Simulation summary

Calculations on the Cl_i–S_Si complex in diamond cubic elemental silicon (charge +1, Cs symmetry, local vibrational mode: the only one, mainly a stretch of Si-Cl) with PBEsol at r2SCAN's lattice yield a harmonic wavenumber for a supercell of 64 lattice sites with single-k-point sampling of 519 cm⁻¹.

With r2SCAN, we obtain for C on O's site next to N on O's site in alpha-quartz SiO2 (P3221) (charge +1, C1 symmetry, local vibrational mode: the 2nd highest of 2, in a phonon gap) (remark: its lab check passed, but had no case like this; may lie within the host's longitudinal optical band) a ν_harm of 900 cm⁻¹, a localised-mode wavenumber in the harmonic approximation for ¹⁵N rather than ¹⁴N on the defect's N site of 893 cm⁻¹ and a harmonic frequency with one ²⁸Si atom 1.94 Å from the defect's C replaced by ³⁰Si of 898 cm⁻¹.